1. CaPt₅ (P6/mmm): r²SCAN + SOC (remark: not checked against measurements) Fermi surface area summed over both spins 21.8 Å⁻², mean Fermi velocity 5.55 ×10⁵ m/s, density of states at the Fermi level 0.488 states/(eV atom)
2. FeSi-type PdAl: HSE06 hybrid DFT (remark: not checked against measurements) Fermi surface area summed over both spins 16.8 Å⁻², mean Fermi velocity 7.68 ×10⁵ m/s, density of states at the Fermi level 0.219 states/(eV atom)
3. CsCl-type PdBe: RPBE (remark: not checked against measurements; the lattice has imaginary phonons at 295 K in one or more functionals) Fermi surface area summed over both spins 38.0 Å⁻², mean Fermi velocity 8.05 ×10⁵ m/s, density of states at the Fermi level 0.541 states/(eV atom)
4. LiRhIn₂ (Fm3̄m): HSE06 hybrid DFT (remark: not checked against measurements) Fermi surface area summed over both spins 32.4 Å⁻², mean Fermi velocity 11.4 ×10⁵ m/s, density of states at the Fermi level 0.302 states/(eV atom)
5. CaCu4In (F-43m): RPBE (remark: not checked against measurements) Fermi surface area summed over both spins 25.6 Å⁻², mean Fermi velocity 6.25 ×10⁵ m/s, density of states at the Fermi level 0.506 states/(eV atom)
6. L12 VRh₃: LAK (remark: not checked against measurements) Fermi surface area summed over both spins 32.5 Å⁻², mean Fermi velocity 6.12 ×10⁵ m/s, density of states at the Fermi level 0.496 states/(eV atom)
7. cubic ZrP: DFT (PBEsol) (remark: not checked against measurements) Fermi surface area summed over both spins 32.4 Å⁻², mean Fermi velocity 8.39 ×10⁵ m/s, density of states at the Fermi level 0.455 states/(eV atom)
8. fluorite-type PtGa2 (Fm-3m): TASK (remark: not checked against measurements) Fermi surface area summed over both spins 37.4 Å⁻², mean Fermi velocity 12.9 ×10⁵ m/s, density of states at the Fermi level 0.329 states/(eV atom)
9. SrPd₅ (P6/mmm): r2SCAN meta-GGA (remark: not checked against measurements) Fermi surface area summed over both spins 29.7 Å⁻², mean Fermi velocity 4.57 ×10⁵ m/s, density of states at the Fermi level 0.872 states/(eV atom)
10. B19 MoRh: HSE06 hybrid DFT (remark: not checked against measurements; the lattice has imaginary phonons at 295 K in one or more functionals) Fermi surface area summed over both spins 47.9 Å⁻², mean Fermi velocity 7.48 ×10⁵ m/s, density of states at the Fermi level 0.613 states/(eV atom)
11. NbIr (Pmma): HSE06 hybrid DFT (remark: not checked against measurements; the lattice has imaginary phonons at 295 K in one or more functionals) Fermi surface area summed over both spins 35.6 Å⁻², mean Fermi velocity 6.13 ×10⁵ m/s, density of states at the Fermi level 0.632 states/(eV atom)
12. WRh₃ (P6₃/mmc): LAK (remark: not checked against measurements) Fermi surface area summed over both spins 29.0 Å⁻², mean Fermi velocity 4.27 ×10⁵ m/s, density of states at the Fermi level 0.755 states/(eV atom)
13. Sc₂RuIn (P4/mmm): r2SCAN meta-GGA (remark: not checked against measurements) Fermi surface area summed over both spins 16.9 Å⁻², mean Fermi velocity 6.93 ×10⁵ m/s, density of states at the Fermi level 0.307 states/(eV atom)
14. NiAs-type CuSn (P63/mmc): DFT (PBEsol) (remark: not checked against measurements) Fermi surface area summed over both spins 34.0 Å⁻², mean Fermi velocity 12.4 ×10⁵ m/s, density of states at the Fermi level 0.321 states/(eV atom)
15. PdAl₂ (Fm3̄m): TASK (remark: not checked against measurements) Fermi surface area summed over both spins 38.6 Å⁻², mean Fermi velocity 12.5 ×10⁵ m/s, density of states at the Fermi level 0.342 states/(eV atom)
16. tetragonal Pt₂Si: r2SCAN meta-GGA (remark: not checked against measurements) Fermi surface area summed over both spins 28.3 Å⁻², mean Fermi velocity 12.2 ×10⁵ m/s, density of states at the Fermi level 0.235 states/(eV atom)